Crystal	Space group	System	Method	Remark	Result
adlayer of RuCp on Ru(0001)	-	lateral cell area: 1.59 nm²	rev-vdW-DF2	-	work function (2.5 per nm²) 3.96 eV; mean Bader charge per adsorbate (2.5 per nm²) 0.02 e; work function (3.1 per nm²) 3.79 eV; mean Bader charge per adsorbate (3.1 per nm²) 0.00 e; work function (3.8 per nm²) 3.66 eV; mean Bader charge per adsorbate (3.8 per nm²) -0.02 e
4H-silicon carbide	-	defect pair of F at an interstitial site and B on the C site, ground-state configuration in each charge state	HSE06	not checked against measurements	relaxation volume (charge 0) 14.3 Å³; slope of the formation energy with tensile biaxial strain in the (001) plane (charge 0) -199 meV/%; slope of the formation energy with tensile strain under uniaxial stress along [100] (charge 0, minimum over orientations) -86 meV/%; slope of the formation energy with tensile strain under uniaxial stress along [100] (charge 0, maximum over orientations) -75 meV/%
SiO2(101) (α-cristobalite, single SiOH: 4.9 nm⁻²)	-	C atom (in C6H20HfN3O3Zr; bonded to 3 H and N; one of 6 alike) of the adsorbed product of the step Hf-O-H* + Zr(NMe2)4 → Hf-O-Zr(NMe2)3* + HNMe2 (earlier: HfCl4 binds at O-H and loses Cl as HCl, then H2O replaces the grafted group's Cl with OH, releasing HCl (three times)), adsorbed at a surface density of 0.61 × 10¹⁴ per cm²	r2SCAN+rVV10	the product may have lower forms	shortest bond length C-H 1.09 Å; longest bond length C-H 1.10 Å; bond length C-N 1.46 Å; height above the adsorbate-free surface's top heavy atom 2.5 Å
amorphous Si3N4 surface with 4.3 NH2 nm⁻² and 4.3 NH nm⁻²	-	reaction [CH3O3S]* + Ru(tmm)(CO)3 → [CH3O3S]Ru(tmm)(CO)2* + CO (Ru(tmm)(CO)3 = tricarbonyl(trimethylenemethane)ruthenium) at a full inhibitor layer of methanesulfonic acid (bound by MeSO3H + NH2* → CH3SO3* + NH3; 3.4 per nm²), slab cell with a surface area of 1.16 nm²	r2SCAN+rVV10	an unconfirmed saddle; one patch of a glass that a learned potential made; the slab has a lower form	reacting Ru-O distance at the transition state 2.64 Å; reacting Ru-C distance at the transition state 2.81 Å
fluorinated anatase TiO2(101) carrying 10.3 F/nm²	-	reaction Ti(hfac)* + F* + Hhfac(g) → Ti(hfac)2* + HF(g) at a top Ti atom (originally bonded to 4 O and 2 F), A = 1.16 nm² per surface cell	r2SCAN+rVV10	not checked against measurements; a state may be metastable; crowded by its periodic images	reaction energy of the ligand's uptake 0.97 eV
non-crystalline InGaZnO4 formed by cooling at 270 kelvin per picosecond	-	Zn atom (bonded to 4 O at 1.92 to 2.14 Å), defect-free, melt-quenched sample 6	r2SCAN	such values missed their lab check; a learned potential made the glass	quadrupole coupling C_Q of ⁶⁷Zn 23.6 MHz; field-gradient asymmetry η 0.72
amorphous In2O3	-	O atom (bonded to 4 In; 3.69 Å from the defect) at interstitial H (charge +1; as a hydroxyl; nearest metals In at 2.6 Å, In at 2.6 Å, In at 2.6 Å, In at 3.1 Å and In at 3.5 Å)	LAK on r2SCAN geometries	such values missed their lab check; a learned potential made the glass	quadrupole coupling C_Q of ¹⁷O -2.61 MHz
the gas-phase dissociative ionization e⁻ + SiMe2(OiPr) → SiMe2⁺ + OiPr + 2 e⁻	-	-	B2GP-PLYP-D3(BJ)//ωB97X-D3(BJ)	not checked against measurements	thermochemical threshold energy at 0 K 11.56 eV
gaseous CF3Br	-	name: bromotrifluoromethane	r2SCAN-D4//ωB97X-D3(BJ)	not checked against measurements	adiabatic electron affinity 1.00 eV; anion vertical detachment energy 2.95 eV
wurtzite zinc(II) oxide	P63mc	K on the Zn site	r2SCAN	-	Bader charge of the K atom (defect charge -1) 0.77 e
a-InGaZnO (In:Ga:Zn = 1:1:2)	-	In atom (bonded to 6 O; 3.69 Å from the defect) at an O vacancy holding two H (charge +2; as one H on metal and a hydroxyl; the missing O was bonded to 1 In, 1 Ga and 2 Zn; nearest metals In at 2.0 Å, Zn at 2.2 Å, Zn at 2.4 Å, Ga at 2.6 Å and Zn at 3.5 Å)	r2SCAN	such values missed their lab check, which had only other elements; a learned potential made the glass; includes a lasting rearrangement of the glass	quadrupole coupling C_Q of ¹¹⁵In 185 MHz; field-gradient asymmetry η 0.86
Ti(HI)(NH)I2 adsorbed on TiN(100) exposing both N and Ti atoms	-	-	r2SCAN+rVV10//rev-vdW-DF2	the same calculation in rev-vdW-DF2 missed its lab check; some starts fell apart, so it may be short-lived	formation energy (against Ti(s), HI(g), NH3(g) and H2(g)) -6.15 eV
Cl-terminated Si0.5Ge0.5(100)-(2×1) (one Cl per dimer atom)	-	reaction SiH4 → SiH3* + H* (opening one of the surface's Si-Ge bonds), slab cell with a surface area of 1.22 nm²	r2SCAN+rVV10	one random arrangement of the alloy	length of the new Si-Ge bond in the product 2.40 Å; length of the new H-Si bond in the product 1.49 Å
vacancy-compensated Be-doped wurtzite Al0.75Sc0.25N (Be on 18.8% of cation sites, vacancies on 6.25% of N sites)	-	zero stress, one Al27Sc12Be9N45 SQS supercell, best unconstrained minimum-energy path found for switching 48 f.u.	r2SCAN+rVV10	not checked against measurements	switching barrier 36.9 meV per formula unit
fcc Ir Σ3 (77-5)/(-1 -1 11) [1-10] asymmetric tilt grain boundary	-	-	r2SCAN	not checked against measurements	work of separation 4.54 J/m²
Ga2O3 in the amorphous phase	-	O atom (bonded to 3 Ga; 3.47 Å from the defect) at interstitial H (charge -1; as H on metal; nearest metals Ga at 1.5 Å, Ga at 2.3 Å, Ga at 3.0 Å, Ga at 3.4 Å and Ga at 3.5 Å)	LAK on r2SCAN geometries	such values missed their lab check; a learned potential made the glass; usually not the lowest form at this charge; includes a lasting rearrangement of the glass	quadrupole coupling C_Q of ¹⁷O 5.73 MHz
short-circuited TiN(111)/Al0.67Sc0.33N(0001)/TiN(111) capacitor with a wurtzite film and Ti-terminated electrodes	-	8 cation planes thick, ordered alloy with zigzag chains of the rarer cation, at +1% biaxial strain, rock-salt TiN strained to fit the film, abrupt single-domain model	PBEsol on r2SCAN+rVV10 geometries	the same calculation in HSE06 missed its lab check	electron barrier (interface that the polarization points away from) 0.45 eV; electron barrier (interface that the polarization points toward) 1.39 eV; hole barrier (interface that the polarization points away from) 2.37 eV; hole barrier (interface that the polarization points toward) 1.43 eV
Al(CH3)F adsorbate on Al-terminated γ-TiAl (110)	-	-	rev-vdW-DF2	this method missed its lab check	formation energy (against Al(s), CH4(g), HF(g) and H2(g)) -2.05 eV
GaN(0001) with θ(OH) = 0.75 and θ(H2O) = 0.25 per top-layer Ga atom	-	reaction OH* + aniline → NHPh* + H2O, surface cell area 1.05 nm², p = 10 Pa	transition-state theory on ωB97M-V//r2SCAN+rVV10	not checked against measurements; other bonds change too; the polar slab has an unscreened field; the slab has a lower form	Arrhenius activation energy of desorption of the gaseous product (250 °C) 0.60 eV; log10 of the rate constant of desorption of the gaseous product in s⁻¹ (250 °C) 10.8
bixbyite-phase Y2O3(111) after hydroxylation, with 3.1 OH/nm² in bridging positions	-	surface Y atom (bonded to 5 O, and to C of the adsorbate; 1.3 Å below the adsorbate-free surface's top heavy atom) beside the adsorbed product of the step OH* + aniline → NHPh* + H2O, adsorbed at a surface density of 0.52 × 10¹⁴ per cm²	PBEsol ΔSCF on r2SCAN+rVV10 geometries	its lab check passed, but had no case like this; its calibration, in a metal, may not carry over; the product may have lower forms; less sure for a transition metal in a compound	core-level Y 3d5/2 binding energy (from the vacuum level of the adsorbate-free surface, calibrated to one measured line) 160.00 eV
the reaction Al(dmap)(CH3)* → Al(CH3)* + dmap* on Al/Ni-terminated NiAl(110)	-	dmap: 1-dimethylamino-2-propoxide	r2SCAN+rVV10//rev-vdW-DF2	the same calculation in rev-vdW-DF2 missed its lab check; no saddle was found on the path	energy of the proposed path's top above the adsorbed reactant 1.02 eV
reaction Rh(MeCp)(chd)* + O* → Rh(chd)* + cyclo[C(CH3)(O)CHCHCHCH]* on Rh(211)	-	chd: 1,3-cyclohexadiene	r2SCAN+rVV10//rev-vdW-DF2	this method puts whole depositions too far uphill; the slab's lower magnetic state isn't used	reaction energy (each species adsorbed separately) -1.17 eV
aqueous [In(C3H6NO2)(H2O)4]²⁺ ion	-	octahedral, singlet, ligand bound by 1 amine N and 1 carboxyl O; ligand, in any protonation state: L-alaninate	B3LYP-D4/C-PCM with no outer waters	-	bond length from In to the ligand's carboxyl O 2.143 Å; bond length from In to the ligand's amine N 2.229 Å; shortest bond length from In to water 2.210 Å; longest bond length from In to water 2.239 Å
polar o-phase ZrO2 with Ce on 12.5% of cation sites, the dopants occupying neighbouring cation planes one after another, perpendicular to the Pca2_1 c axis	-	fully relaxed Zr28Ce4O64 supercell	HSE06	not checked against measurements	Hill bulk modulus 203 GPa; Hill shear modulus 98 GPa
NiSi2 (nickel disilicide)	Fm-3m	freestanding 1.79-nm-thick (100)-oriented thin film, 13 atomic layers, Si-terminated on both sides, T = 300 K, transport along [001]	PBEsol on rescaled r2SCAN geometries	not checked against measurements	ballistic conductance per width (Fermi level shifted by -0.2 eV) 14.9 G₀/nm; ballistic conductance per width (Fermi level shifted by -0.1 eV) 15.0 G₀/nm; ballistic conductance per width (Fermi level shifted by +0.1 eV) 14.9 G₀/nm; ballistic conductance per width (Fermi level shifted by +0.2 eV) 14.8 G₀/nm
W(110) (clean surface)	-	bis(ethylcyclopentadienyl)ruthenium adsorbed on a full inhibitor layer of aniline (bound by aniline → C6H6N* + ½ H2; 2.0 per nm²), less one molecule per cell,, slab cell with a surface area of 1.48 nm²	r2SCAN+rVV10	not checked against measurements	molecular adsorption energy (negative if bound) -3.36 eV
H interstitial in amorphous Ga-Zn-O (Ga:Zn = 1:5)	-	150-atom supercell, sample 5, E_F at the CBM, referenced to ½H2	HSE06 (relaxed in HSE06)	a learned potential made the glass; not checked against measurements	formation energy at the most stable site (charge +1) -0.80 eV; formation energy at the most stable site (charge -1, counting only the hydride at -1) 0.50 eV
Ge(110), with one H on each top Ge atom	-	etch step (*Ge)(*GeH)2GeF + HCl(g) → (*Ge)(*GeH)GeClF + *GeH2 (HCl breaking the Ge-Ge chain bond), 1.36 nm² cell	transition-state theory on r2SCAN+rVV10	this method missed its lab check on barriers	log10 of the rate of crossing the barrier in s⁻¹ (from the gas at 1 Torr, per free site, 25 °C) -22.3; log10 of the rate of crossing the barrier in s⁻¹ (from the gas at 1 Torr, per free site, 250 °C) -11.3; log10 of the rate of crossing the barrier in s⁻¹ (from the gas at 1 Torr, per free site, 600 °C) -5.3; log10 of the rate constant of crossing the barrier in s⁻¹ (from the adsorbed state, 25 °C) -18.0; log10 of the rate constant of crossing the barrier in s⁻¹ (from the adsorbed state, 250 °C) -4.9; log10 of the rate constant of crossing the barrier in s⁻¹ (from the adsorbed state, 600 °C) 2.1
zinc-blende indium(III) phosphide	F-43m	Bi on the P site, uncharged defects, concentration 1×10^20 cm^-3	PBEsol (partly with r2SCAN force constants) + T-matrix and Boltzmann transport	the same calculation in r2SCAN missed its lab check	reduction of the lattice thermal conductivity at 300 K 64 %; added thermal resistivity at 300 K 34 m K/kW
reaction SnCl(OH)3(g) + e⁻ → Sn(OH)3⁻(g) + Cl(g)	-	-	ωB97M-V//ωB97X-D3(BJ)	not checked against measurements	thermochemical threshold energy at 0 K 0.73 eV
gas-phase reaction Al(CH3CH(CH2)CH3)2(MeCp) → Al(CH3CH(CH2)CH3)(MeCp) + CH3CH(CH2)CH3	-	-	ωB97M(2)//PBE0-D3(BJ)	not checked against measurements	reaction enthalpy at 298 K 315.0 kJ/mol
GaSb (gallium antimonide)	F-43m	1/6[11-2](111) slip, glide-set plane neighbouring an intrinsic fault, as for twin growth	HSE06 on r2SCAN geometries	not checked against measurements; the cell has little or no gap	unstable stacking fault energy (relaxed only along the normal, relative to the perfect crystal) 1157 mJ/m²; fault energy after the whole slip (relaxed only along the normal, relative to the perfect crystal) 44.1 mJ/m²